Crystal  Symmetry  System  Method  Result
Fe2Ni9Sn  No. 123  -  rVV10  local orbital moment on the most magnetic species 0.066 μ_B; ν_VRH 0.304; longitudinal acoustic velocity (polycrystalline average) 5.673 km/s; transverse sound velocity v_t of the polycrystalline aggregate 3.008 km/s; elastic Debye temperature θ_D 437.7 K
AlFeOsTi  No. 216  (001) in-plane biaxial strain of +2.4%  DFT (LDA)  local orbital moment on the most magnetic species 0.057 μ_B; strain energy 15.90 meV atom⁻¹; average in-plane stress (tensile positive) 8.269 GPa